{"formula": "Sn2GeS5Se", "sg": "P3m1", "xc": "rVV10", "E_f [eV/atom]": -0.4}
{"formula": "SnZnCuLiS2Se2", "sg": "P1", "xc": "MACE-MPA-0 (machine-learned potential)", "E_f [eV/atom]": -0.6}
{"formula": "Cu3Hg2S3Te2", "sg": "R3m", "xc": "PBEsol", "E_f [eV/atom]": -0.1}
{"formula": "Rb2MnSnS4", "sg": "I-42m", "xc": "SevenNet-l3i5 (machine-learned potential)", "E_f [eV/atom]": -0.8}
{"formula": "HfSc2N2", "sg": "R-3m", "xc": "r2SCAN+D3(BJ)", "E_f [eV/atom]": -1.7}
{"formula": "HfSn2SiO6", "sg": "R3", "xc": "HSE06", "remark": "doubtful: it includes the strain energy of another functional's geometry", "E_f [eV/atom]": -2.3}
{"formula": "Zn4YLa3Ca4", "sg": "Cm", "xc": "vdW-DF3-opt2", "remark": "doubtful: it includes the strain energy of another functional's geometry", "E_f [eV/atom]": -0.2}
{"formula": "Zr4V4SnGe3", "sg": "I4mm", "xc": "optPBE-vdW", "E_f [eV/atom]": -0.5}